Computed values

With rev-vdW-DF2, we obtain for Cl loss from adsorbed AlCl3 to give AlCl2* and Cl* on the Al/Ni termination of NiAl(110) after preadsorption of 3.2 PF3/nm² (simulation cell of 0.94 nm² in the surface plane) an Al-Cl bond length in the transition state (breaking bond) of 3.05 angstrom, an imaginary frequency of the transition state (magnitude, rigid slab) of 60 1/cm, a transition-state net Bader charge of the adsorbate of -0.24 e and an E_ZPE(TS) − E_ZPE(IS) of -0.02 eV.
Calculations on the reaction Al(CH3)2Cl* → Al(CH3)2* + Cl* on Al-terminated Al3Ta(110) precovered with 3.6 N(CH3)2 per nm² (simulation cell of 1.4 nm² in the surface plane) with rev-vdW-DF2 (remark: the layer rearranges into a higher form than its reference, and a lower one may exist) yield an Al-Cl bond length in the transition state (breaking bond) of 3.34 angstrom, an imaginary frequency of the transition state (magnitude, rigid slab) of 52 1/cm, a transition-state net Bader charge of the adsorbate of -0.92 e and an E_ZPE(TS) − E_ZPE(IS) of -0.05 eV.
Calculations on the reaction Al(C2H5)Cl2* → Al(C2H5)Cl* + Cl* on Al/Cu-terminated η2-CuAl(001) (axes b < c < a) with rev-vdW-DF2 yield an Al-Cl bond length in the transition state (breaking bond) of 3.43 angstrom, an imaginary frequency of the transition state (magnitude, rigid slab) of 78 1/cm, a transition-state net Bader charge of the adsorbate of -1.33 e and an E_ZPE(TS) − E_ZPE(IS) of -0.02 eV.